DFT results

Calculations on an O atom (bonded to 2 In, 1 Ga and 1 Zn; 2.61 Å from the defect) at an O vacancy holding one H (charge +1; as H on metal; the missing O was bonded to 1 In, 2 Ga and 1 Zn; nearest metals Ga at 1.9 Å, Zn at 2.1 Å, In at 2.3 Å, Ga at 2.5 Å and Ga at 2.9 Å) in non-crystalline InGaZnO$_4$ with HSE06 on r²SCAN geometries (remark: such values missed their lab check; a learned potential made the glass) yield a quadrupole coupling C_Q of ¹⁷O of 5.72 MHz.

With transition-state theory on ωB97M-V//PBE0-D3(BJ), we obtain for the gas-phase reaction Zr(MeCp)(OiPr)3 → Zr(MeCp)(OH)(OiPr)2 + propene (remark: not checked against measurements) a log10 of the high-pressure rate constant in s⁻¹ (200 °C) of -15.8, a log10 of the high-pressure rate constant in s⁻¹ (300 °C) of -10.7 and a log10 of the high-pressure rate constant in s⁻¹ (400 °C) of -7.0.

With HSE06 hybrid DFT, we obtain for H at an interstitial site adjacent to a native O interstitial in α-alumina (space group R$\bar{3}$c) (global-minimum configuration found for each charge state) (remark: not checked against measurements) a transition level above valence band (+1/-1) of 3.54 eV, a pressure coefficient of the transition level's height above the valence band (+1/-1) of 5 meV/GPa and a pressure coefficient of the transition level's depth below the conduction band (+1/-1) of 46 meV/GPa.

Calculations on an ordered monolayer of the phosphonic acid C4H11O3P (R-PO(OH)2 → RPO3H* + ½ H2, R = butyl) on bare (111)-oriented gold surface with r²SCAN+rVV10 on rev-vdW-DF2 geometries (remark: not checked against measurements; without the herringbone reconstruction; a small difference, which magnifies errors) yield a reaction energy per added molecule (on going from 3.43 to 3.92 per nm², negative if favourable) of -0.8 eV and a reaction energy per added molecule (on going from 3.92 to 4.58 per nm², negative if favourable) of -1.2 eV.